{"compound": "RbMn₃Sb₅", "space_group": "P6/mmm", "method": "r2SCAN+rVV10", "nearest-neighbour bond length d(Mn–Sb) [Å]": 2.74, "nearest-neighbour bond length d(Rb–Sb) [Å]": 3.90}
{"compound": "BaMgZn₃", "space_group": "P4₂/mmc", "method": "r²SCAN", "nearest-neighbour bond length d(Mg–Zn) [Å]": 2.71, "shortest Zn–Zn bond length [Å]": 2.71, "nearest-neighbour bond length d(Ba–Zn) [Å]": 3.51}